Computed values

ullmannite-type BiIrSe, uniaxially strained by +0.8% along [111] by DFT-r2SCAN → me* 0.34 m0
GeO in P4/nmm by rev-vdW-DF2 → median of the optical transition energies 4.835 eV
GaKTe₂ in I4̄2d by MN15 → computed minimum direct band gap 3.111 eV
HfKO₆TiY in F4̄3m by MS1 → mean atomic volume 12.6 A^3/atom
Sr2AuAsO6 in C2/m, +0.75% biaxial strain in the (010) plane by DFT-HSE06 → me* 2.65 m0
Co₂NbSi₄Ta in P4̄m2 by DFT (LDA) → electronic DOS in a window of about ±0.2 eV centered on the Fermi energy 0.785 states/eV per atom
Na2HgMnCl6 in R3 by PET-OMat-S (machine-learned potential) → Voigt–Reuss–Hill shear modulus 6.49 GPa, Young's modulus E in the Hill approximation 18.17 GPa, elastic tensor component C11 41.73 GPa, elastic tensor component C12 27.73 GPa, elastic tensor component C13 23.21 GPa, elastic tensor component C33 42.43 GPa
TiGe2 in Pnma by DFT-r2SCAN (remark: doubtful: the cells may differ in a second way, such as a distortion that only some of them made, so their differences needn't come from the stated change) → reflectance R at λ = 589 nm 54.40 %, 589 nm refractive index 4.074, absorption index k at 589 nm 3.161, 193 nm refractive index 1.293, absorption index k at 193 nm 2.949